r²SCAN gives Ag2ZnSnS4 (space group Pmc2_1) a mean atomic volume of 23.1 A^3/atom.